Computed values

Y₂Rh₂Zn in Immm, (100) slab, 10.2 Å film / HSE06 hybrid DFT (remark: doubtful: it includes the strain energy of another functional's geometry) / surface energy 1.40 J m⁻²
Cr₅B₂Ge in I4/mcm, Cᵢ× defect, 32-atom cell / HSEsol / DOS near EF (about ±0.4 eV) 0.570 states/eV per atom
La7RuPt4 in Cm, neutral La vacancy (site 1 of 7), 36-atom cell, from the pure elements / PET-MAD-S 1.6 (machine-learned potential) / formation energy E_f 2.21 eV
Ba₃NiO₄ in R-3c, Ta_{Ni} defect, 1 in 4 / HSE06 hybrid DFT (remark: doubtful) / calculated largest Eg near the Fermi energy 1.007 eV
InAlN₂ in Pna2₁, (010) slab, 13.3 Å film / DFT (PBEsol) / surface energy 1.88 J m⁻²
Hf3SnS4Se2Te2 in Cm / r2SCAN+D3(BJ) / formation enthalpy -1.24 eV atom⁻¹
CsAlCl₄ in Pnma, (100) slab, 17.5 Å film / r2SCAN meta-GGA / ionisation energy 7.21 eV
ZrCuAl in P-6m2, (11-20) surface, 6.3 Å film / HSE06 hybrid DFT / workfunction 4.15 eV